DFT results

- gaseous NiCl2(PH3), name: dichloro(phosphine)nickel: ωB97M-V//ωB97X-D3(BJ) (remark: spin-contaminated) Cl 3p share of the orbital emptied by vertical ionization 45 %, P 3p share of the orbital emptied by vertical ionization 24 %, Ni 3d share of the orbital emptied by vertical ionization 19 %, P 3s share of the orbital emptied by vertical ionization 7 %, root-mean-square radius of the orbital emptied by vertical ionization 2.1 Å
- gaseous NCl3, name: nitrogen trichloride: ωB97M-V//ωB97X-D3(BJ) Cl 3p share of the orbital emptied by vertical ionization 57 %, N 2p share of the orbital emptied by vertical ionization 34 %, N 2s share of the orbital emptied by vertical ionization 8 %, root-mean-square radius of the orbital emptied by vertical ionization 1.7 Å
- gaseous IrFCl3, name: trichlorofluoroiridium: ωB97M-V//ωB97X-D3(BJ) (remark: spin-contaminated) Cl 3p share of the orbital emptied by vertical ionization 72 %, Ir 5d share of the orbital emptied by vertical ionization 28 %, root-mean-square radius of the orbital emptied by vertical ionization 1.8 Å
- gaseous GeCl4(NMe3), name: tetrachloro(trimethylamine)germanium: ωB97M-V//ωB97X-D3(BJ) Cl 3p share of the orbital emptied by vertical ionization 99 %, root-mean-square radius of the orbital emptied by vertical ionization 1.9 Å
- gaseous HfCl(OH)3, name: chlorotrihydroxohafnium: ωB97M-V//ωB97X-D3(BJ) Cl 3p share of the orbital emptied by vertical ionization 75 %, O 2p share of the orbital emptied by vertical ionization 24 %, root-mean-square radius of the orbital emptied by vertical ionization 1.9 Å
- gaseous InCl3(NCMe), name: (acetonitrile)trichloroindium: ωB97M-V//ωB97X-D3(BJ) Cl 3p share of the orbital emptied by vertical ionization 99 %, root-mean-square radius of the orbital emptied by vertical ionization 2.2 Å
- gaseous SiCl3(NH3), name: amminetrichlorosilicon: ωB97M-V//ωB97X-D3(BJ) Cl 3p share of the orbital emptied by vertical ionization 29 %, Si 3s share of the orbital emptied by vertical ionization 28 %, Si 3p share of the orbital emptied by vertical ionization 27 %, N 2p share of the orbital emptied by vertical ionization 8 %, share of the orbital emptied by vertical ionization that lies outside the free atoms' occupied shells 5 %, root-mean-square radius of the orbital emptied by vertical ionization 1.9 Å
- gaseous NbCl5, name: niobium pentachloride: ωB97M-V//ωB97X-D3(BJ) Cl 3p share of the orbital emptied by vertical ionization 99 %, root-mean-square radius of the orbital emptied by vertical ionization 2.1 Å
- gaseous Co(SiCl3)(CO), name: carbonyl(trichlorosilyl)cobalt: ωB97M-V//ωB97X-D3(BJ) (remark: spin-contaminated) Cl 3p share of the orbital emptied by vertical ionization 38 %, Si 3p share of the orbital emptied by vertical ionization 20 %, Co 4s share of the orbital emptied by vertical ionization 20 %, Si 3s share of the orbital emptied by vertical ionization 11 %, share of the orbital emptied by vertical ionization that lies outside the free atoms' occupied shells 5 %, root-mean-square radius of the orbital emptied by vertical ionization 2.0 Å
- gaseous CuCl(NH2), name: amidochlorocopper: ωB97M-V//ωB97X-D3(BJ) (remark: spin-contaminated; lacks the spin-orbit correction) Cl 3p share of the orbital emptied by vertical ionization 63 %, Cu 3d share of the orbital emptied by vertical ionization 34 %, root-mean-square radius of the orbital emptied by vertical ionization 1.5 Å
- gaseous WF4Cl2, name: dichlorotetrafluorotungsten: ωB97M-V//ωB97X-D3(BJ) Cl 3p share of the orbital emptied by vertical ionization 87 %, F 2p share of the orbital emptied by vertical ionization 9 %, root-mean-square radius of the orbital emptied by vertical ionization 1.4 Å
- gaseous AlCl3(AsH3), name: (arsine)trichloroaluminium: ωB97M-V//ωB97X-D3(BJ) Cl 3p share of the orbital emptied by vertical ionization 59 %, As 4p share of the orbital emptied by vertical ionization 28 %, As 4s share of the orbital emptied by vertical ionization 6 %, H 1s share of the orbital emptied by vertical ionization 5 %, root-mean-square radius of the orbital emptied by vertical ionization 2.4 Å
- gaseous C2H5Cl, name: chloroethane: ωB97M-V//ωB97X-D3(BJ) Cl 3p share of the orbital emptied by vertical ionization 83 %, H 1s share of the orbital emptied by vertical ionization 11 %, C 2p share of the orbital emptied by vertical ionization 6 %, root-mean-square radius of the orbital emptied by vertical ionization 1.4 Å
- gaseous YCl3(C2H4), name: trichloro(ethylene)yttrium: ωB97M-V//ωB97X-D3(BJ) Cl 3p share of the orbital emptied by vertical ionization 100 %, root-mean-square radius of the orbital emptied by vertical ionization 2.6 Å
- gaseous CuCl(OH), name: chloro(hydroxo)copper: ωB97M-V//ωB97X-D3(BJ) Cl 3p share of the orbital emptied by vertical ionization 75 %, Cu 3d share of the orbital emptied by vertical ionization 23 %, root-mean-square radius of the orbital emptied by vertical ionization 1.4 Å
- gaseous PdCl, name: palladium monochloride: ωB97M-V//ωB97X-D3(BJ) Cl 3p share of the orbital emptied by vertical ionization 73 %, Pd 4d share of the orbital emptied by vertical ionization 26 %, root-mean-square radius of the orbital emptied by vertical ionization 1.5 Å
- gaseous TaCl4(OEt), name: tetrachloro(ethoxo)tantalum: ωB97M-V//ωB97X-D3(BJ) Cl 3p share of the orbital emptied by vertical ionization 99 %, root-mean-square radius of the orbital emptied by vertical ionization 2.4 Å
- gaseous LaCl3(NH3), name: amminetrichlorolanthanum: ωB97M-V//ωB97X-D3(BJ) Cl 3p share of the orbital emptied by vertical ionization 96 %, root-mean-square radius of the orbital emptied by vertical ionization 2.8 Å
- gaseous GeCl2(thf), name: dichloro(tetrahydrofuran)germanium: ωB97M-V//ωB97X-D3(BJ) Cl 3p share of the orbital emptied by vertical ionization 45 %, Ge 4s share of the orbital emptied by vertical ionization 27 %, Ge 4p share of the orbital emptied by vertical ionization 22 %, root-mean-square radius of the orbital emptied by vertical ionization 2.0 Å
- gaseous SiHFCl2, name: dichlorofluorosilane: ωB97M-V//ωB97X-D3(BJ) Cl 3p share of the orbital emptied by vertical ionization 98 %, root-mean-square radius of the orbital emptied by vertical ionization 2.0 Å
- gaseous TiCl4(OH2), name: aquatetrachlorotitanium: ωB97M-V//ωB97X-D3(BJ) Cl 3p share of the orbital emptied by vertical ionization 99 %, root-mean-square radius of the orbital emptied by vertical ionization 2.1 Å
- gaseous ZrCl4(OH2), name: aquatetrachlorozirconium: ωB97M-V//ωB97X-D3(BJ) Cl 3p share of the orbital emptied by vertical ionization 99 %, root-mean-square radius of the orbital emptied by vertical ionization 2.2 Å
- gaseous AuCl2, name: gold dichloride: ωB97M-V//ωB97X-D3(BJ) Cl 3p share of the orbital emptied by vertical ionization 77 %, Au 5d share of the orbital emptied by vertical ionization 22 %, root-mean-square radius of the orbital emptied by vertical ionization 2.2 Å
- gaseous MoSCl4, name: tetrachlorosulfidomolybdenum: ωB97M-V//ωB97X-D3(BJ) Cl 3p share of the orbital emptied by vertical ionization 99 %, root-mean-square radius of the orbital emptied by vertical ionization 2.3 Å
- gaseous TaFCl4, name: tetrachlorofluorotantalum: ωB97M-V//ωB97X-D3(BJ) Cl 3p share of the orbital emptied by vertical ionization 99 %, root-mean-square radius of the orbital emptied by vertical ionization 2.0 Å
- gaseous tBuCl, name: tert-butyl chloride: ωB97M-V//ωB97X-D3(BJ) Cl 3p share of the orbital emptied by vertical ionization 80 %, C 2p share of the orbital emptied by vertical ionization 14 %, root-mean-square radius of the orbital emptied by vertical ionization 1.6 Å
- gaseous GeCl2(OH), name: dichloro(hydroxo)germanium: ωB97M-V//ωB97X-D3(BJ) Cl 3p share of the orbital emptied by vertical ionization 32 %, Ge 4s share of the orbital emptied by vertical ionization 26 %, Ge 4p share of the orbital emptied by vertical ionization 24 %, O 2p share of the orbital emptied by vertical ionization 13 %, share of the orbital emptied by vertical ionization that lies outside the free atoms' occupied shells 5 %, root-mean-square radius of the orbital emptied by vertical ionization 1.9 Å
- gaseous CF3Cl, name: chlorotrifluoromethane: ωB97M-V//ωB97X-D3(BJ) Cl 3p share of the orbital emptied by vertical ionization 91 %, F 2p share of the orbital emptied by vertical ionization 8 %, root-mean-square radius of the orbital emptied by vertical ionization 1.3 Å